Computed values

Task: estimate the BEEF-vdW result for a substitutional P impurity at the As site in orthorhombic Co4AsSb3 [Pmm2] (1 of 4 replaced) (remark: doubtful: it includes the strain energy of another functional's geometry).
Answer: substitution energy -0.25 eV

Q: What does DFT-LDA give for the rhombohedral AgYOSe(11-20) surface [R-3m] (7.9 Å thick film) (remark: doubtful: it includes the strain energy of another functional's geometry)?
A: The E_surf is 0.76 J/m².

Task: estimate the vdW-DF result for cubic Ta3SiGe4 [P-43m] (remark: doubtful: the cell and its end members may not have kept one structure).
Answer: E_mix (ref. SiGe and TaGe, both F-43m) 88.39 meV atom⁻¹

Task: estimate the DFT (r2SCAN) result for the (100) surface of ScCuOS [P4/nmm] (10.8 Å film) (remark: doubtful: the cells may differ in a second way, such as a distortion that only some of them made, so their differences needn't come from the stated change).
Answer: E_surf 0.76 J/m²